Computed values

When gaseous SnMe3Et (name: ethyltrimethyltin) is calculated with binary-encounter-Bethe (BEB) theory on Hartree-Fock orbitals with an ωB97M-V threshold (remark: not checked against measurements), the kiz (Maxwellian, Te = 2 eV) is 4.7e-16 m³/s, the kiz (Maxwellian, Te = 3 eV) is 3.8e-15 m³/s, the kiz (Maxwellian, Te = 5 eV) is 2.5e-14 m³/s and the kiz (Maxwellian, Te = 10 eV) is 1.3e-13 m³/s.
We ran binary-encounter-Bethe (BEB) theory on Hartree-Fock orbitals with an ωB97M-V threshold on gaseous Ni(CO)2(PF3) (name: dicarbonyl(trifluorophosphine)nickel) (remark: not checked against measurements; its ionization threshold is unsure; Hartree-Fock's electronic state may differ from DFT's) and found that its peak total electron-impact ionisation cross-section is 13.0 Å² and its electron energy at the peak of the ionisation cross section is 116 eV.
We ran rev-vdW-DF2 on r²SCAN+rVV10 geometries on the reaction Si-N + NH3 → Si-NH2 + H-N of one molecule with one Si-N bond in amorphous Si3N4 (at one 1.65 Å bond picked for a low transition state and for a low product, with the attacked Si bonded to 4 N, and the leaving N to 3 Si at angles of 118° and 132° to the bond) (remark: not checked against measurements; a learned potential made the glass) and found that its initial-state energy (molecule next to the bond) referenced to the free gas and the bare glass is -0.67 eV.
When Nb at the Mo/TaN coincidence phase boundary, (110) plane of Mo against the Ta-terminated (0001) plane of WC-type TaN (interfacial solute density of one atom per 1.05 nm², 15:14 surface cells in coincidence at 0.4°, TaN side strained by 1.4% and -0.7%) is calculated with r2SCAN meta-GGA (remark: this method missed its lab check; an idealized interface, with no sites tried inside the TaN; the host has moments that may be an artifact), the ΔW_sep per solute atom (Rice-Wang), solute on the Mo fracture surface, negative for embrittlement is -0.24 eV and the solute-induced change in work of separation, with the solute on the Mo side after fracture is -0.04 J/m2.
When the reaction HCl(g) → Cl* + H* (dissociative adsorption; Cl goes to the Ga adatom and H to the N rest atom) at an adatom and the nearest rest atom (bare Ga and bare N) on clean GaN(000-1) surface with gallium adatoms in a (2×2) arrangement (1.05 nm² slab cell) is calculated with HSE06-D3(BJ)//r²SCAN+rVV10 (remark: not checked against measurements), the energy of reaction, from isolated reactants to product is -4.13 eV.
We ran transition-state theory on r²SCAN+rVV10 on the reaction O-H* + MoCl5 → O-MoCl4* + HCl at a full inhibitor layer of ethanol (bound by EtOH + OH* → C2H5O* + H2O; 5.9 per nm²), less one molecule per cell, on amorphous HfO2 film surface with an areal OH density of 6.7/nm² (1.19 nm² surface unit cell, gas-phase pressure of 10 Pa) (remark: not checked against measurements; from a constrained structure, not a true saddle; its electronic state is in doubt; one patch of a glass that a learned potential made; the separated products may be too high; with estimated vibrations) and found that its log10(r_net / s⁻¹) per site at 250 °C, competing reactions neglected is 0.0, its log10(r_net / s⁻¹) per site at 400 °C, competing reactions neglected is 0.1 and its log10(r_net / s⁻¹) per site at 550 °C, competing reactions neglected is -0.1.
When a divacancy (V2) in elemental silicon-I (minimum-energy configuration at every charge state) is calculated with DD-r²SCAN, the relaxation volume for q = +1, EF at the VBM is -22.8 Å³, the ΔV_rel (q = +1, EF = EC) is -25.6 Å³, the biaxial strain coefficient of the defect formation energy ((001) plane, tensile positive), lowest value over all orientations, charge state +1, Fermi energy at the valence-band edge is 98 meV/%, the upper bound over defect orientations of the formation energy change per unit tensile biaxial strain in the (001) plane, charge +1, Fermi level at VBM is 340 meV/%, the lowest slope of formation energy vs. tensile strain among defect orientations, uniaxial stress along [110], charge +1, Fermi level at the valence band maximum is 0 meV/% and the upper limit over orientations of the formation energy vs. tensile strain slope, uniaxial stress along [110], charge +1, Fermi energy at the valence band edge is 319 meV/%.
When tungsten diffusing by the vacancy mechanism in CoSi2 (cobalt disilicide) [No. 225] (Co-site substitutional–vacancy pair, vacancy also on the Co site) is calculated with RPBE on r²SCAN geometries (remark: the same calculation in r2SCAN missed its lab check; an upper bound; a lower path may be missing), the diffusion activation energy at constant vacancy concentration is 1.43 eV.
We ran rev-vdW-DF2 on an ordered monolayer of the carboxylic acid C7H6O2 (R-COOH → RCOO* + ½ H2, R = phenyl) on bare (110)-oriented molybdenum surface (surface density 4.09 molecules per nm², 2 in each cell) (remark: a carboxylate has bent over, and binds through its carbon too) and found that its average number of bonds to the surface is 6 per molecule, its mean molecule–substrate oxygen–molybdenum bond distance is 2.18 Å and its mean molecule–substrate carbon–molybdenum bond distance is 2.52 Å.
When CsCl-type TiOs (structure optimized with r2SCAN) is calculated with LAK, the average Fermi velocity is 7.45 ×10⁵ m/s.
We ran r2SCAN meta-GGA on the single Shockley stacking fault (1SSF) (3,1) on the (0001) plane of SiC (carborundum) [No. 186] (4H, Zhdanov sequence towards the Si face, periodic images of the fault 50 Å apart) (remark: not checked against measurements; a shift away from the gap comes only from the repetition) and found that its calculated band-gap shrinkage is 0.210 eV, its ΔE_VBM (E_VBM minus that of the perfect crystal) is -0.003 eV and its ΔEc relative to the perfect crystal (positive = higher in energy) is -0.213 eV.
We ran ωB97X-D3(BJ) on gaseous CoCp(N2)⁺ (quartet, cation of: (cyclopentadienyl)(dinitrogen)cobalt) and found that its Hirshfeld charge q(Co) is 0.50 e, its Hirshfeld fragment charge of Cp is 0.27 e, its Hirshfeld charge on the dinitrogen ligand is 0.23 e, its Co Hirshfeld spin population is 2.52, its Cp spin population (Hirshfeld) is 0.44 and its Hirshfeld spin population on the dinitrogen ligand is 0.04.